First-principles data

| compound | symmetry | method | μ_0M of the weak FM component [mT] |
|---|---|---|---|
| perovskite TlCrO3 | - | r2SCAN | 5.0 |
| LiNbO3-type FeScO3 | R3c, rhombohedral | r²SCAN+U | 8.7 |
| NaRuO3 | Pnma | r2SCAN | 1.1 |
| calcite-type FeBO3 | R-3c, rhombohedral | r2SCAN | 19.3 |
| FeCr(BO3)2 | P2_1/c, monoclinic | r²SCAN+U | 12.6 |
| perovskite YCrO3 | - | r²SCAN+U | 17.3 |
| ScCrO3 | Pnma, orthorhombic | r²SCAN+U | 22.2 |